Simulation summary

Task: estimate the r²SCAN result for La2Ni2GeAs [P-6m2].
Answer: atomic volume 21 Å³ per atom